An O atom (bonded to 3 In and 1 Zn at 1.94 to 2.23 Å) in In-Zn-O in the amorphous phase (In:Zn at. ratio 2:1) (quenched structure 5, no defects) was studied in LAK on r2SCAN geometries (remark: such values missed their lab check; a learned potential made the glass), where its quadrupole coupling C_Q of ¹⁷O equals -1.55 MHz.
An O atom (bonded to 1 In, 1 Ga and 1 Zn; 2.78 Å from the defect) at an O vacancy with one H 3.4 Å away (charge -1; as H on metal; the missing O was bonded to 1 Ga and 3 Zn; the metals nearest to the vacant site are Zn at 1.5 Å, Ga at 1.6 Å, Zn at 2.8 Å, Zn at 3.3 Å and Zn at 3.4 Å) in a-InGaZnO (In:Ga:Zn = 1:1:2) was studied in LAK on r2SCAN geometries (remark: such values missed their lab check; a learned potential made the glass; metals trap two of the electrons, and in HSE06 such forms are almost never as stable as charge +1), where its quadrupole coupling C_Q of ¹⁷O equals 4.13 MHz.
Within DFT-r2SCAN, an O atom (bonded to 1 In, 1 Ga and 1 Zn; 3.86 Å from the defect) at interstitial H (charge -1; as H on metal; nearest metals Ga at 1.6 Å, Ga at 2.7 Å, Zn at 2.7 Å, Zn at 3.0 Å and Zn at 3.3 Å) in a-InGaZnO (In:Ga:Zn = 1:2:1) (remark: such values missed their lab check; a learned potential made the glass; usually not the lowest form at this charge) is found to have a quadrupole coupling C_Q of ¹⁷O of 4.99 MHz and a field-gradient asymmetry η of 0.47.
Within LAK on r2SCAN geometries, an O atom (bonded to 3 In; to 4 In without the defect; 1.47 Å from the defect) at an O vacancy (charge +2; the missing O was bonded to 4 In; nearest metals In at 2.2 Å, In at 2.5 Å, In at 2.6 Å, In at 2.7 Å and In at 3.1 Å) in a-InGaZnO (In:Ga:Zn = 3:1:1) (remark: such values missed their lab check; a learned potential made the glass) is found to have a quadrupole coupling C_Q of ¹⁷O of -2.20 MHz.